When a (110) slab of brannerite UTi2O6 (3.4 Å slab) is calculated with DFT (r2SCAN), the net magnetic moment μ is 0.22 Bohr magnetons per atom.